First-principles data

Q: What does HSE06 on r²SCAN+rVV10 geometries give for monolayer ZrSe2 on a polar monolayer of α-In2Se3-type In2S3 (1×1 on 1×1 cells, the polar layer strained to fit, as the polar layer's dipole switches from away from ZrSe2 to toward it) (remark: not checked against measurements)?
A: The change in the valence band offset (ZrSe2's edge minus the polar layer's) is -1.717 eV and the change in the mean electrostatic potential at ZrSe2's atoms relative to the polar layer's is 1.683 V.

Task: estimate the rev-vdW-DF2 with spin-orbit coupling result for a van der Waals heterostructure of monolayer WS2 on polar monolayer Ga2S3 (α-In2Se3 structure) (2×2 on √3×√3 cells, rotated by 30°, the polar layer strained to fit, as the polar layer's dipole switches from away from WS2 to toward it) (remark: not checked against measurements).
Answer: change in the valence band offset (WS2's edge minus the polar layer's) -1.280 eV, change in the conduction band offset (WS2's edge minus the polar layer's) -1.285 eV and change in the mean electrostatic potential at WS2's atoms relative to the polar layer's 1.274 V